Crystal & Case & Theory & Remark & Result \\
\hline
Pca2₁ HfO2 with 6.25% Li on cation sites, compensated by vacancies on 4.69% of O sites & 0 GPa, Hf30Li2O61 quasirandom supercell, single configuration & LDA & not checked against measurements & lattice constant a 5.140 Å; lattice constant b 4.987 Å; lattice constant c 5.030 Å \\
zinc blende Al0.75Sc0.25N co-doped with 2.08% Mg and 2.08% Si on the cation sites & 0 GPa, Al34Sc12SiMgN48 quasirandom supercell, single configuration & LDA & not checked against measurements & lattice constant a 4.460 Å \\
Zn-Zr co-doped h-BN-like AlN (16.7% Zn, 16.7% Zr of cation sites), constrained to be planar & in-plane lattice fixed to that of wurtzite (0001) at +1% biaxial strain, one Al32Zn8Zr8N48 special quasirandom structure & r2SCAN & not checked against measurements & lattice constant a 3.257 Å; lattice constant c 4.600 Å \\
Mg-V co-doped h-BN-like AlN (25% Mg, 12.5% V of cation sites), constrained to be planar & 0 GPa, Al30Mg12V6N48 quasirandom supercell, single configuration & r2SCAN+rVV10 & not checked against measurements & lattice constant a 3.359 Å; lattice constant c 4.178 Å \\